r²SCAN+D3(BJ) gives a two-dimensional (2D) nanosheet of Zr2Sn3Se10 [C2/m, monoclinic] (number of layers: 2) an electron affinity of 5.32 eV.
rev-vdW-DF2 predicts that the (11-20) surface of KTaO3 [R-3] (5.4 Å film) has an electron affinity of 1.94 eV.
GGA-PBEsol predicts that the (100) surface plane of Cs2PbBr4 [C2/m, monoclinic] (12.5-Å-thick slab) has an electron affinity of 2.39 eV.
DFT-LDA gives the (010) surface of Al5NAs4 [Cm] (3.8 Å film) an electron affinity of 3.58 eV.
HSE gives the (010) surface plane of Mn2TiSe4 [Cm, monoclinic] (3.5-Å-thick slab) an electron affinity of 4.20 eV.
DFT-LDA gives the (100) surface plane of CsSbF4 [C2, monoclinic] (7.5-Å-thick slab) an electron affinity of 2.84 eV.
revTPSS gives a two-dimensional (2D) nanosheet of CuC2NH2Br [P-1, triclinic] (1-layer slab) an electron affinity of 3.49 eV.
HSE predicts that the (001) surface plane of BaNiSi [Cmce, orthorhombic] (3.8-Å-thick slab) (remark: doubtful: this k-mesh is coarse for a metal) has an electron affinity of 3.59 eV.
r²SCAN predicts that the (110) surface of BeH2 [I-42d] (8.3 Å film) has an electron affinity of 3.31 eV.
BEEF-vdW gives a neutral Bi vacancy in a sheet of NiBi2F8 (33-atom cell) (remark: doubtful) an electron affinity of 8.05 eV.
HSE predicts that the (11-20) surface of BaSrSeTe [R3m] (11.6 Å film) has an electron affinity of 2.11 eV.
rev-vdW-DF2 predicts that the (010) surface plane of Rb3LuF6 [C2/m, monoclinic] (9.9-Å-thick slab) has an electron affinity of 2.43 eV.
rSCAN gives the (001) surface plane of KHgSe [C2/m, monoclinic] (14.5-Å-thick slab) an electron affinity of 2.44 eV.
rev-vdW-DF2 predicts that the (11-20) surface plane of ordered InP0.25Sb0.75 [R3m, rhombohedral] (11.2-Å-thick slab) has an electron affinity of 4.28 eV.
GGA-PBEsol predicts that the (100) surface plane of SnTe5 [P2/m, monoclinic] (5.5-Å-thick slab) has an electron affinity of 5.52 eV.
r²SCAN gives a thin (100)-oriented layer of TlCu3Se2 (thickness: approx. 14 Å) an electron affinity of 3.78 eV.
rSCAN predicts that a sheet of SiSe2 [P-4m2] (2 layers) has an electron affinity of 3.70 eV.
HISS predicts that the (11-20) surface of ZnAlPS [R3m] (13.4 Å film) has an electron affinity of 3.71 eV.
HSE predicts that the (010) surface of CdSnZnO3 [P21/m] (8.8 Å film) has an electron affinity of 3.85 eV.
r²SCAN predicts that the (11-20) surface plane of GaPbIO6 [P312, trigonal] (5.2-Å-thick slab) has an electron affinity of 4.17 eV.
r²SCAN predicts that the (010) surface plane of K2PbSSe [P21/m, monoclinic] (4.3-Å-thick slab) has an electron affinity of 1.49 eV.
HSE gives the (010) surface plane of HfSnSe2Te2 [C2/m, monoclinic] (7.7-Å-thick slab) (remark: doubtful: this k-mesh is coarse for a metal) an electron affinity of 5.26 eV.
r²SCAN+rVV10 predicts that the (100) surface plane of BeHg2Te3 [Cmc21, orthorhombic] (19.6-Å-thick slab) has an electron affinity of 3.97 eV.
HSE gives the (010) surface of OsBiSe [P21/c] (12.8 Å film) an electron affinity of 4.34 eV.
GGA-PBEsol predicts that the (010) surface plane of ordered PbSe0.5Te0.5 [Pmn21, orthorhombic] (12.6-Å-thick slab) has an electron affinity of 3.95 eV.
WC gives the (100) surface plane of LuAgTe2 [P-421m, tetragonal] (13.7-Å-thick slab) an electron affinity of 4.44 eV.
r²SCAN+D3(BJ) predicts that the (100) surface plane of Sn3Ge2Si [I-4m2, tetragonal] (film thickness: 8.6 Å, termination: H) has an electron affinity of 3.47 eV.
HSE predicts that the (001) surface plane of Ag4SiO4 [P42/n, tetragonal] (4.6-Å-thick slab) has an electron affinity of 4.91 eV.
GGA-PBEsol predicts that the (010) surface plane of scrutinyite (PbO2) (11.9-Å-thick slab) has an electron affinity of 7.08 eV.
MS1 gives the (010) surface plane of SnBiSe3 [P21/m, monoclinic] (8.1-Å-thick slab) an electron affinity of 4.03 eV.
HSE06+D3 predicts that a two-dimensional (2D) nanosheet of TeP2O6F2 [P-3, trigonal] (number of layers: 2) has an electron affinity of 2.93 eV.
HSE predicts that the (100) surface plane of MgHg2Zn2Te5 [Imm2, orthorhombic] (4.4-Å-thick slab) has an electron affinity of 3.29 eV.